TM run on GeSiCSn [Pmc21] finished: density of states within about 0.4 eV of the Fermi level = 0.077 states/eV per atom
DFT (r2SCAN) run on cubic strontium titanium gallium oxide Sr2TiGaO6 [Fm-3m, cubic], neutral interstitial oxygen, 30 atoms per supercell, pure elements as reference finished: formation energy = 1.25 eV
SevenNet-0+D3(BJ) (machine-learned potential) run on trigonal calcium tin oxide Ca9Sn3O2 [P-3m1, trigonal], neutral vacancy on the calcium sublattice (14-fold site), 28 atoms per supercell, pure elements as reference finished: formation energy = 1.46 eV
DFT-PBEsol run on michenerite (PdBiTe), (001) surface, 13.3 Å thick film finished: surface energy = 0.55 J/m2
r2SCAN+SOC run on Sr5Tl3 [Fmmm], neutral H interstitial, 32-atom cell, Sr-rich (remark: doubtful: it includes the strain energy of another functional's geometry) finished: formation energy = -0.83 eV
r2SCAN+D3(BJ)-ATM run on Sc2ZrO [Cmmm] finished: formation energy = -1.62 eV/atom
PET-OMat-S (machine-learned potential) run on Lu2Sc2HfN4 [Cm] finished: shear modulus (Hill average) = 111.5 GPa, Young's modulus (Hill average) = 270.6 GPa, highest zone-centre vibration of the computed cell = 553.9 cm⁻¹, energy of mixing from Sc4HfN4 and Lu4HfN4 in the I4/m structure = 13.06 meV/atom, Poisson's ratio (Hill average) = 0.213, longitudinal speed of sound in a polycrystal = 5.825 km/s
MACE-MPA-0 (machine-learned potential) run on monoclinic sodium titanium selenide NaTi5Se8 [C2/m, monoclinic], neutral vacancy on the selenium sublattice (site 3 of 4), 28 atoms per supercell, pure elements as reference finished: formation energy = 2.96 eV
DFT (r2SCAN) run on Mg3HfTiMnN6 [C2] finished: hole mass (harmonic mean over directions) = 0.516 m_e, shear modulus (Hill average) = 156.7 GPa, Young's modulus (Hill average) = 376.2 GPa, largest spin moment on one atom = 2.926 μB, energy of mixing from Mg3HfTi2N6 and Mg3HfMn2N6 in the C2/m structure = 7.744 meV/atom, Poisson's ratio (Hill average) = 0.200
r2SCAN+rVV10 run on tetragonal tantalum iron phosphide Ta4FeP [P4/mcc, tetragonal], platinum substituting for iron, 1-in-4 replacement finished: substitution energy = -1.12 eV
AM05 run on tetragonal La8As5P [I-4, tetragonal], neutral vacancy on the arsenic sublattice (site 2 of 2), 28-atom host supercell finished: density of states within about 0.4 eV of the Fermi level = 0.926 states/eV per atom
DFT (r2SCAN) run on Ru2Si [Pnma], Ag substituting for Si, 1 in 8 finished: density of states within about 0.4 eV of the Fermi level = 0.859 states/eV per atom
DFT-PBEsol run on rhombohedral TlO3Cl [R3m, rhombohedral], neutral vacancy on the thallium sublattice, 35 atoms per supercell, pure elements as reference finished: formation energy = 2.71 eV
r2SCAN+SOC run on RhZn15 [P312], neutral H interstitial, 48-atom cell finished: density of states within about 0.4 eV of the Fermi level = 0.210 states/eV per atom
r2SCAN+D3(BJ) run on orthorhombic sodium copper fluoride NaCuF3 [Pnma, orthorhombic], (100) surface, 11.1 Å thick film finished: largest spin moment on one atom = 0.781 μB
DFT (r2SCAN) run on orthorhombic Ag3GeS4 [Pmn21, orthorhombic], neutral vacancy on the sulfur sublattice (site 2 of 3), 32 atoms per supercell, pure elements as reference finished: formation energy = 0.86 eV
PBEsol+D3 run on monoclinic In3Ga5Se4S4 [Pm, monoclinic] finished: hole mass (harmonic mean over directions) = 0.304 m_e
rVV10 run on monoclinic TaW3S2Se6 [Pm, monoclinic], neutral selenium-on-tungsten antisite (site 2 of 3), 24 atoms per supercell, pure elements as reference finished: formation energy = 3.38 eV
DFT-PBEsol run on Mg2CdO3 [P2/m] finished: mean distance from Cd to its 6 nearest neighbours = 2.267 Å
MACE-MPA-0 (machine-learned potential) run on trigonal intermetallic Ti2Ru3Ga [P-3m1, trigonal], (10-10) surface, 7.4 Å thick film finished: surface energy = 2.57 J/m2
DFT (r2SCAN) run on hexagonal hafnium manganese oxide Hf2MnO3 [P-62c, hexagonal] finished: volume = 12.1 Å³/atom
DFT-PBEsol run on orthorhombic indium gallium aluminum phosphide InGa3AlP5 [Imm2, orthorhombic], (100) surface, 7.8 Å thick film finished: theoretical smallest direct gap = 1.478 eV
r2SCAN+SOC run on triclinic intermetallic Ba9In4 [P-1, triclinic], neutral vacancy on the barium sublattice (3-fold site), 26-atom cell, In-rich growth conditions (remark: doubtful: it includes the strain energy of another functional's geometry) finished: formation energy = 0.57 eV
DFT (LDA) run on trigonal K3BiAs6Se12 [P-3, trigonal], neutral interstitial hydrogen, 44 atoms per supercell, pure elements as reference (remark: doubtful: it includes the strain energy of another functional's geometry) finished: formation energy = 0.84 eV
hybrid DFT (HSE06) run on orthorhombic hafnium titanium silicide HfTi3Si4 [Pmc21, orthorhombic], neutral vacancy on the hafnium sublattice, 32 atoms per supercell, pure elements as reference (remark: doubtful: it includes the strain energy of another functional's geometry) finished: formation energy = 3.74 eV
DFT-PBEsol run on PdNiCuIn2 [P3m1], (11-20) surface, 8.6 Å film finished: surface energy = 1.16 J/m2
SCAN run on monoclinic Sn3PtS7Se [Cm, monoclinic] finished: theoretical widest gap near the Fermi level = 1.144 eV, theoretical gap between filled and empty levels = 1.144 eV
WC run on hexagonal cesium aluminum fluoride CsAlF4 [P-62m, hexagonal], zinc substituting for aluminum, 1-in-6 replacement finished: net spin moment of the cell = 0.996 μB, largest spin moment on one atom = 0.236 μB
DFT (LDA) run on intermetallic Ir2CoAl, (11-20) film, thickness ≈ 8 Å, Ag substituted for the outermost Al finished: density of states within about 0.2 eV of the Fermi level = 1.165 states/eV per atom, spin polarisation near the Fermi level = -20.36 %, largest spin moment on one atom = 1.397 μB
SevenNet-l3i5 (machine-learned potential) run on tetragonal intermetallic PdCu2Al3 [P4/mmm, tetragonal] finished: volume = 13.7 Å³/atom
hybrid DFT (HSE06) run on WTaAs3 [C2/m], (100) surface, 22.1 Å film finished: theoretical band gap = 0.00 eV
r2SCAN+SOC run on orthorhombic intermetallic Ti3W [Cmcm, orthorhombic], (001) surface, 6.6 Å thick film finished: surface energy = 2.21 J/m2